| Compound | Symmetry | Case | Method | Result |
|---|---|---|---|---|
| Co-Ni-Cu compound CoNi2Cu2 | I4/mmm | (110) slab, 7.0 Å film | DFT-PBEsol | average nearest-neighbour interatomic distance 2.406 Å; film thickness measured between the outermost atomic centers 5.312 Å; minimum nearest-neighbour distance 2.356 Å |
| MgCdSTe | P3m1 | (11-20) slab, 4.3 Å film | DFT-PBEsol | average nearest-neighbour interatomic distance 2.486 Å; film thickness measured between the outermost atomic centers 3.038 Å; minimum nearest-neighbour distance 2.378 Å |
| MnZnF2Cl2 | Cmmm | (100) slab, 6.8 Å film | DFT-PBEsol | average nearest-neighbour interatomic distance 2.121 Å; film thickness measured between the outermost atomic centers 6.166 Å; minimum nearest-neighbour distance 1.960 Å |
| vanadium disulfide | P4_2/mnm | (100) slab, 8.5 Å film | DFT-PBEsol | average nearest-neighbour interatomic distance 2.241 Å; film thickness measured between the outermost atomic centers 8.206 Å; minimum nearest-neighbour distance 2.205 Å |
| TiSi3C4 | P3m1 | (11-20) slab, 4.7 Å film | DFT-PBEsol | average nearest-neighbour interatomic distance 1.841 Å; film thickness measured between the outermost atomic centers 3.483 Å; minimum nearest-neighbour distance 1.781 Å |
| HfSiC2 | R3m | (11-20) slab, 6.6 Å film | DFT-PBEsol | average nearest-neighbour interatomic distance 1.914 Å; film thickness measured between the outermost atomic centers 5.242 Å; minimum nearest-neighbour distance 1.815 Å |
| tetragonal rutile vanadium dioxide | - | (100) slab, 6.8 Å film | DFT-PBEsol | average nearest-neighbour interatomic distance 1.829 Å; film thickness measured between the outermost atomic centers 6.492 Å; minimum nearest-neighbour distance 1.776 Å |
| WGeSi | I4mm | (110) slab, 9.3 Å film | DFT-PBE | average nearest-neighbour interatomic distance 2.562 Å; film thickness measured between the outermost atomic centers 7.380 Å; minimum nearest-neighbour distance 2.507 Å |
| SnPb3O4 (tin lead oxide) | - | ultrathin sheet | DFT-PBEsol | average nearest-neighbour interatomic distance 2.253 Å; out-of-plane distance between the outermost atoms 2.456 Å; cell length a 5.538 Å; mean nearest-neighbour (NN) distance of lead for a coordination number of 4 2.320 Å; mean nearest-neighbour (NN) distance of tin for a coordination number of 4 2.213 Å |
| TaWGeSi3 | Amm2 | (010) slab, 6.9 Å film | DFT-PBEsol | average nearest-neighbour interatomic distance 2.574 Å; film thickness measured between the outermost atomic centers 5.219 Å; minimum nearest-neighbour distance 2.459 Å |
| Nb2CN | P-3m1 | (10-10) surface, 7.8 Å film | DFT-PBEsol | average nearest-neighbour interatomic distance 2.141 Å; film thickness measured between the outermost atomic centers 6.450 Å; minimum nearest-neighbour distance 2.103 Å |
| Fe-Co-Ni compound FeCoNi | Imm2 | (010) slab, 3.5 Å film | DFT-PBEsol | average nearest-neighbour interatomic distance 2.381 Å; film thickness measured between the outermost atomic centers 1.672 Å; minimum nearest-neighbour distance 2.377 Å |
| wurtzite CdSe | P63mc | (10-10) surface, 11.2 Å film | DFT-PBEsol | average nearest-neighbour interatomic distance 2.582 Å; film thickness measured between the outermost atomic centers 9.193 Å; minimum nearest-neighbour distance 2.517 Å |
| technetium | - | thin film exposing the (0001) face, about 9 Å thick, with Fe for the outermost Tc | DFT-PBE | average nearest-neighbour interatomic distance 2.640 Å; out-of-plane distance between the outermost atoms 6.361 Å; first-neighbor distance from a substitutional site to the film's host atoms 2.667 Å |
| Cd-Al compound CdAl2 | Immm | (100) slab, 13.0 Å film | DFT-PBEsol | average nearest-neighbour interatomic distance 2.759 Å; film thickness measured between the outermost atomic centers 11.46 Å; minimum nearest-neighbour distance 2.694 Å |
| NaMo3Se3 (sodium molybdenum selenide) | P6_3/m | (0001) slab, 11.2 Å film | DFT-PBEsol | average nearest-neighbour interatomic distance 2.635 Å; film thickness measured between the outermost atomic centers 9.017 Å; minimum nearest-neighbour distance 2.467 Å |
| Hf-Ti-Ag compound HfTiAg | I4mm | (100) slab, 7.7 Å film | DFT-PBEsol | average nearest-neighbour interatomic distance 2.793 Å; film thickness measured between the outermost atomic centers 6.131 Å; minimum nearest-neighbour distance 2.752 Å |
| PbGe | F-43m | (110) surface, 6.8 Å film | DFT-PBE | average nearest-neighbour interatomic distance 2.794 Å; film thickness measured between the outermost atomic centers 5.295 Å; minimum nearest-neighbour distance 2.784 Å |
| TlSe-type thallium indium ditelluride | - | (101) slab, 10.7 Å film | DFT (LDA) | average nearest-neighbour interatomic distance 2.869 Å; film thickness measured between the outermost atomic centers 8.792 Å; minimum nearest-neighbour distance 2.627 Å |
| MoSeTe | R3m | ultrathin sheet, 4 layers | PBE+D3(BJ) | average nearest-neighbour interatomic distance 2.598 Å; out-of-plane distance between the outermost atoms 23.27 Å; mean interlayer spacing ⟨d⟩ 6.594 Å |
| orthorhombic copper germanium selenide | Imm2 | (100) slab, 8.0 Å film | DFT-PBEsol | average nearest-neighbour interatomic distance 2.350 Å; film thickness measured between the outermost atomic centers 6.489 Å; minimum nearest-neighbour distance 2.319 Å |
| Mg-Al compound MgAl4 | R-3m | (10-11) slab, 10.1 Å film | DFT-PBE | average nearest-neighbour interatomic distance 2.767 Å; film thickness measured between the outermost atomic centers 8.900 Å; minimum nearest-neighbour distance 2.707 Å |
| TlGaPAs | P3m1 | (11-20) slab, 8.2 Å film | DFT-PBEsol | average nearest-neighbour interatomic distance 2.440 Å; film thickness measured between the outermost atomic centers 7.170 Å; minimum nearest-neighbour distance 2.333 Å |
| InGaSe2 (indium gallium selenide) | R3m | ultrathin sheet, 1 layer | PBE+D3(BJ) | average nearest-neighbour interatomic distance 2.573 Å; out-of-plane distance between the outermost atoms 5.133 Å; cell length a 3.891 Å |
| CaC2-II | C2/c | (010) surface, 4.1 Å film | DFT-PBEsol | average nearest-neighbour interatomic distance 1.648 Å; film thickness measured between the outermost atomic centers 2.960 Å; minimum nearest-neighbour distance 1.259 Å |
| Cd3SeS2 | Imm2 | (100) slab, 8.4 Å film | DFT-r2SCAN | average nearest-neighbour interatomic distance 2.508 Å; film thickness measured between the outermost atomic centers 6.915 Å; minimum nearest-neighbour distance 2.468 Å |
| PtPdSi2 (platinum palladium silicide) | Pmn2_1 | (100) slab, 8.8 Å film | DFT-PBEsol | average nearest-neighbour interatomic distance 2.380 Å; film thickness measured between the outermost atomic centers 7.012 Å; minimum nearest-neighbour distance 2.336 Å |
| MgAgAs-type ScAuSn | - | (110) slab, 6.8 Å film | DFT-PBEsol | average nearest-neighbour interatomic distance 2.757 Å; film thickness measured between the outermost atomic centers 5.013 Å; minimum nearest-neighbour distance 2.688 Å |
| In4AlP5 (indium aluminum phosphide) | I-4 | (100) slab, 9.3 Å film | DFT-PBE | average nearest-neighbour interatomic distance 2.497 Å; film thickness measured between the outermost atomic centers 9.463 Å; minimum nearest-neighbour distance 2.297 Å |
| Pt-Cu-Sn compound PtCuSn2 | P-3m1 | (10-10) slab, 3.5 Å film | DFT (LDA) | average nearest-neighbour interatomic distance 2.579 Å; film thickness measured between the outermost atomic centers 1.873 Å; minimum nearest-neighbour distance 2.577 Å |
| Zr2Ag | I4/mmm | (001) surface, 17.9 Å film | DFT-PBEsol | average nearest-neighbour interatomic distance 2.968 Å; film thickness measured between the outermost atomic centers 15.62 Å; minimum nearest-neighbour distance 2.948 Å |
| YAuGe (yttrium gold germanide) | P6_3mc | (11-20) slab, 6.7 Å film | DFT-PBE | average nearest-neighbour interatomic distance 2.773 Å; film thickness measured between the outermost atomic centers 5.012 Å; minimum nearest-neighbour distance 2.670 Å |